Computed values

F<sub>2</sub>Fe<sub>2</sub>OPb<sub>2</sub>S<sub>2</sub> (space group I4/mmm), -1% equibiaxial strain in (001) by r2SCAN+rVV10 => largest local magnetic moment (spin contribution) 3.395 μB
CoMg (space group Pm-3m) by DFT (PBEsol) => heat of formation 0.32 eV atom⁻¹
LuLaO2 (space group R-3m) by WC => electronic DOS in a window of about ±0.2 eV centered on the Fermi energy 0.241 states/eV per atom
VCu4 (space group C2/m) by DFT-LDA (remark: not the ground state; doubtful: it includes the strain energy of another functional's geometry) => heat of formation 0.15 eV atom⁻¹
magnesium hexafluoroantimonate (space group P-1) by rVV10 => atomic volume 13.4 Å³/atom
AgScTa (space group P4/nmm) by DFT (PBEsol) => electronic DOS in a window of about ±0.2 eV centered on the Fermi energy 0.790 states/eV per atom, Hill-averaged shear modulus G<sub>H</sub> 48.92 GPa, Young's modulus (Voigt–Reuss–Hill average) 128.0 GPa, elastic stiffness coefficient c<sub>11</sub> 148.2 GPa, elastic stiffness coefficient c<sub>12</sub> 86.18 GPa, elastic stiffness coefficient c<sub>13</sub> 91.81 GPa
Cu<sub>4</sub>Sb (space group I4/m) by HSE06 hybrid DFT => heat of formation 0.01 eV atom⁻¹
Y2ZrN3 (space group P-3m1), at 8 GPa by r2SCAN meta-GGA => volume change -3.650 %
F<sub>6</sub>InNi (space group R-3), uniaxial strain ∥ [0001]: -1.5% by r2SCAN meta-GGA => atomic volume 12.8 Å³/atom
tin(II) bromide (space group C2/m), pressure: 6 GPa by DFT-LDA => calculated energy band gap 0.97 eV [expt.: SnBr2 (Pnma) at ambient pressure: band gap = 3.4 eV]
MgO<sub>4</sub>Ti<sub>2</sub> (space group Cmcm) by SOGGA11 => electronic DOS in a window of about ±0.4 eV centered on the Fermi energy 0.427 states/eV per atom
RuCuZn (space group P4/nmm), on the lattice of RuCuAl by DFT (PBEsol) => electronic DOS in a window of about ±0.2 eV centered on the Fermi energy 0.294 states/eV per atom
Mg<sub>2</sub>N<sub>2</sub>Sr (space group P-3m1), under biaxial strain of +2% in the (0001) plane, other dimensions fixed by r2SCAN meta-GGA => calculated direct band gap 2.202 eV
CuV<sub>5</sub> (space group Cmmm) by HSE06 hybrid DFT => electronic DOS in a window of about ±0.2 eV centered on the Fermi energy 0.799 states/eV per atom
In3Al2N5 (space group Imm2) by DFT (PBEsol) => lowest q = 0 optical phonon frequency ν<sub>opt</sub> (minus sign if imaginary) 85.63 cm^-1, average lattice thermal conductivity at 300 K 55.12 W/mK, directionally averaged lattice thermal conductivity at 300 K without isotope scattering 55.55 W/mK
AgPd (space group P4/mmm), 3 + 3 superlattice by HSE06 hybrid DFT => calculated energy band gap 0.00 eV
BaSr2Pb3Se4S2 (space group C2) by DFT (PBEsol) => atomic volume 29.1 Å³/atom
Mg4Au4GaHg3 (space group P-43m) by MACE-MPA-0 (machine-learned potential) => lowest q = 0 optical phonon frequency ν<sub>opt</sub> (minus sign if imaginary) 33.61 cm^-1
HfZrCGe (space group P-6m2) by DFT (PBEsol) => heat of formation -0.90 eV atom⁻¹
Ba<sub>2</sub>Ge<sub>3</sub>Sn (space group Pmm2) by vdW-DF-C09 => calculated energy band gap 0.00 eV
Al<sub>3</sub>As<sub>2</sub>In<sub>4</sub>Sb<sub>5</sub> (space group R3m), uniaxial strain ∥ [0001]: +3% by r2SCAN meta-GGA => energy difference ΔE with respect to the unstrained lattice 7.602 meV atom⁻¹, longitudinal stress in uniaxial tension (+) or compression (−) 2.631 GPa
LaSc<sub>2</sub>Si<sub>3</sub> (space group P4/mmm) by r2SCAN+SOC => electronic DOS in a window of about ±0.2 eV centered on the Fermi energy 0.718 states/eV per atom
Fe<sub>2</sub>GaPt<sub>2</sub> (space group C2/m) by optB86b-vdW => electronic DOS in a window of about ±0.4 eV centered on the Fermi energy 0.775 states/eV per atom, spin polarisation of the electronic states near the Fermi level -44.32 %, largest local magnetic moment (spin contribution) 2.612 μB
MgMn2Hg2Te5 (space group Imm2) by DFT (PBEsol) (remark: not the ground state) => Debye temperature (elastic) 146.8 K